Calculated properties

| Formula | Case | Theory | Remark | log10 of the net turnover frequency in s⁻¹ at 150 °C, neglecting competing reactions | log10 of the net turnover frequency in s⁻¹ at 250 °C, neglecting competing reactions | log10 of the net turnover frequency in s⁻¹ at 350 °C, neglecting competing reactions | log10 of the net turnover frequency in s⁻¹ at 450 °C, neglecting competing reactions |
|---|---|---|---|---|---|---|---|
| (1̄11) facet of monoclinic HfO₂ bearing 2.3 terminal and 6.9 bridging chlorine atoms per square nanometer | reaction Ru(dmbd)(CO)3 → Ru(dmbd)(CO)2* + CO (Ru(dmbd)(CO)3 = tricarbonyl(2,3-dimethylbutadiene)ruthenium), 1.31 nm² cell, gas at 10 Pa | transition-state theory on r2SCAN+rVV10 | this method missed its lab check on sticking probabilities; includes the strain of a crowded layer | -14.3 | -11.6 | -9.7 | -8.4 |
| SiO₂(101) (α-cristobalite, NH₂ coverage 4.9 nm⁻²) | reaction N-H* + Hf(NEtMe)4 → N-Hf(NEtMe)3* + HNEtMe (Hf(NEtMe)4 = tetrakis(ethylmethylamido)hafnium), 1.63 nm² cell, gas at 10 Pa | transition-state theory on r2SCAN+rVV10 | this method missed its lab check on sticking probabilities; the slab has a lower form; the surface is metastable, as it has a lower form | 0.9 | -0.3 | -1.1 | -1.7 |